We ran r2SCAN on La₂Rh₅B₄ (No. 69) and found that its ħω_p,a is 2.2 eV, its Drude plasma frequency along b is 3.7 eV and its ω_p (E ∥ c) is 1.9 eV. When L12 LaTl3 (Pm-3m) is calculated with r2SCAN, the ħω_p is 5.7 eV, the rms Fermi velocity √⟨v_F²⟩ is 0.80 ×10⁶ m/s, the logarithmic average phonon frequency ω_log is 7.0 meV, the root-mean-square phonon energy ħω_2 weighted by electron–phonon coupling is 8.3 meV, the product λ⟨ω²⟩ of electron-phonon coupling strength and mean-square phonon energy is 41 meV² and the phonon energy at 50% of the integrated e-ph coupling strength λ is 6.9 meV. We ran PBEsol+SOC on BaMg₂Au₂ (No. 139) and found that its ħω_p is 4.4 eV, its rms Fermi velocity √⟨v_F²⟩ is 0.61 ×10⁶ m/s, its logarithmic average phonon frequency ω_log is 8.8 meV, its root-mean-square phonon energy ħω_2 weighted by electron–phonon coupling is 14 meV, its product λ⟨ω²⟩ of electron-phonon coupling strength and mean-square phonon energy is 58 meV² and its phonon energy at 50% of the integrated e-ph coupling strength λ is 8.2 meV. When YZn₃Si (No. 107) is calculated with r2SCAN, the ħω_p is 4.2 eV, the rms Fermi velocity √⟨v_F²⟩ is 0.80 ×10⁶ m/s, the density of states at the Fermi level for both spins is 0.18 per eV per atom, the electron–phonon coupling constant λ is 0.20, the electron–phonon transport coupling constant λ_tr is 0.22 and the phonon energy at which the cumulative transport electron-phonon coupling reaches half its total is 15 meV. When Ir₃Si (No. 140) is calculated with r2SCAN, the ħω_p is 2.6 eV, the rms Fermi velocity √⟨v_F²⟩ is 0.22 ×10⁶ m/s, the logarithmic average phonon frequency ω_log is 16 meV, the root-mean-square phonon energy ħω_2 weighted by electron–phonon coupling is 20 meV, the product λ⟨ω²⟩ of electron-phonon coupling strength and mean-square phonon energy is 190 meV² and the phonon energy at 50% of the integrated e-ph coupling strength λ is 17 meV. When Rh₅Ga₆ (No. 71) is calculated with r2SCAN, the ħω_p is 4.3 eV, the rms Fermi velocity √⟨v_F²⟩ is 0.59 ×10⁶ m/s, the logarithmic average phonon frequency ω_log is 14 meV, the root-mean-square phonon energy ħω_2 weighted by electron–phonon coupling is 16 meV, the product λ⟨ω²⟩ of electron-phonon coupling strength and mean-square phonon energy is 84 meV² and the phonon energy at 50% of the integrated e-ph coupling strength λ is 14 meV. We ran r2SCAN on ZrSiTe (No. 129) and found that its ħω_p is 3.5 eV, its rms Fermi velocity √⟨v_F²⟩ is 0.70 ×10⁶ m/s, its logarithmic average phonon frequency ω_log is 22 meV, its root-mean-square phonon energy ħω_2 weighted by electron–phonon coupling is 28 meV, its product λ⟨ω²⟩ of electron-phonon coupling strength and mean-square phonon energy is 160 meV² and its phonon energy at 50% of the integrated e-ph coupling strength λ is 27 meV. When BaRhPdSn2 (P4/nmm) is calculated with r2SCAN, the ħω_p is 4.0 eV, the rms Fermi velocity √⟨v_F²⟩ is 0.58 ×10⁶ m/s, the density of states at the Fermi level for both spins is 0.43 per eV per atom, the electron–phonon coupling constant λ is 0.35, the electron–phonon transport coupling constant λ_tr is 0.34 and the phonon energy at which the cumulative transport electron-phonon coupling reaches half its total is 9.4 meV. When PrSi (No. 62) is calculated with r2SCAN, the ħω_p,a is 2.5 eV, the Drude plasma frequency along b is 4.3 eV and the ω_p (E ∥ c) is 2.5 eV. We ran r2SCAN on antifluorite Rh₂P and found that its ħω_p is 6.9 eV, its rms Fermi velocity √⟨v_F²⟩ is 0.91 ×10⁶ m/s, its logarithmic average phonon frequency ω_log is 20 meV, its root-mean-square phonon energy ħω_2 weighted by electron–phonon coupling is 27 meV, its product λ⟨ω²⟩ of electron-phonon coupling strength and mean-square phonon energy is 130 meV² and its phonon energy at 50% of the integrated e-ph coupling strength λ is 19 meV. We ran r2SCAN on YNiGa (No. 62) and found that its ħω_p,a is 3.6 eV, its Drude plasma frequency along b is 4.0 eV and its ω_p (E ∥ c) is 2.9 eV. We ran r2SCAN on HfAl₄C₄ (No. 164) and found that its ħω_p is 1.7 eV, its rms Fermi velocity √⟨v_F²⟩ is 0.39 ×10⁶ m/s, its density of states at the Fermi level for both spins is 0.09 per eV per atom, its electron–phonon coupling constant λ is 0.26, its electron–phonon transport coupling constant λ_tr is 0.36 and its phonon energy at which the cumulative transport electron-phonon coupling reaches half its total is 42 meV. When ThCr₂Si₂ (No. 139) is calculated with PBEsol, the spin-resolved plasma frequency ω_p (each spin) is 1.7 eV, the N(E_F) per spin is 0.53 per eV per atom, the electron-phonon coupling strength for carriers of either spin is 0.56 and the λ_tr (each spin) is 0.57. When Li₅Tl₂ (No. 166) is calculated with r2SCAN, the ħω_p is 5.8 eV, the rms Fermi velocity √⟨v_F²⟩ is 0.85 ×10⁶ m/s, the logarithmic average phonon frequency ω_log is 9.8 meV, the root-mean-square phonon energy ħω_2 weighted by electron–phonon coupling is 20 meV, the product λ⟨ω²⟩ of electron-phonon coupling strength and mean-square phonon energy is 240 meV² and the phonon energy at 50% of the integrated e-ph coupling strength λ is 5.9 meV. We ran PBEsol on Sc5Ge4 (Pnma) and found that its ħω_p,a is 1.8 eV, its Drude plasma frequency along b is 1.2 eV and its ω_p (E ∥ c) is 2.1 eV. When CsCl-type LiAg (Pm-3m) is calculated with r2SCAN, the ħω_p is 7.7 eV, the rms Fermi velocity √⟨v_F²⟩ is 1.14 ×10⁶ m/s, the density of states at the Fermi level for both spins is 0.27 per eV per atom, the electron–phonon coupling constant λ is 0.41, the electron–phonon transport coupling constant λ_tr is 0.41 and the phonon energy at which the cumulative transport electron-phonon coupling reaches half its total is 8.0 meV.